crystal	space group	system	theory	density of states within about 0.2 eV of the Fermi energy [states/eV per atom]	average in-plane stress (tensile positive) [GPa]
In	No. 220	-3% (001) biaxial strain	DFT-LDA	0.512	-1.024